Pt2Ge (P31m) by LAK -> electronic density of states near the Fermi level (within about 0.4 eV) 0.199 states/eV per atom
Zr2HfCN2 (P3m1), S_{N} defect (next to 3 Hf and 3 Zr), S doping level: 25% by r²SCAN+rVV10 -> electronic density of states near the Fermi level (within about 0.4 eV) 0.330 states/eV per atom
D024 Pd3Hf, Ta_{Hf} defect (site 1 of 2), Ta doping level: 25% by RPBE -> electronic density of states near the Fermi level (within about 0.4 eV) 0.304 states/eV per atom
HfZrTiN3 (P3m1), Bi substituting for Hf, 1 in 4 by r2SCAN -> electronic density of states near the Fermi level (within about 0.4 eV) 0.325 states/eV per atom
Cu3Co (Cmcm), Au_{Cu} defect (next to 2 Co and 10 Cu), Au doping level: 16.7% by PBE -> electronic density of states near the Fermi level (within about 0.4 eV) 0.711 states/eV per atom, spin polarization around the Fermi energy -57.57 %, net spin magnetic moment per cell 3.261 μB, maximum site-projected spin moment 1.645 μB
Al4Co3Ru (P4/mmm) by PBEsol -> electronic density of states near the Fermi level (within about 0.4 eV) 0.491 states/eV per atom
Hf8C5 (R-3m) by revTPSS -> electronic density of states near the Fermi level (within about 0.4 eV) 0.401 states/eV per atom
TaBaO3 (Pm-3m) by PBEsol -> electronic density of states near the Fermi level (within about 0.4 eV) 0.225 states/eV per atom, frequency of the highest optical mode at Γ in the computed cell 731.9 cm^-1
ZrHfCN (R3m), neutral He_{i} defect, 28-atom supercell by r2SCAN -> electronic density of states near the Fermi level (within about 0.4 eV) 0.227 states/eV per atom
ditantalum silicide (Ibam), Ge_{Si} defect, 1-in-8 doping, with -1% equibiaxial strain parallel to (100) by r2SCAN -> electronic density of states near the Fermi level (within about 0.4 eV) 0.521 states/eV per atom
C15 Cr2Nb, Ta_{Nb} defect, 1 out of 8 by AM05 (remark: doubtful) -> electronic density of states near the Fermi level (within about 0.4 eV) 1.029 states/eV per atom
TiIrO4 (Cmmm), neutral O vacancy (next to 2 Ir and 1 Ti), 24-atom cell by r2SCAN -> electronic density of states near the Fermi level (within about 0.4 eV) 0.426 states/eV per atom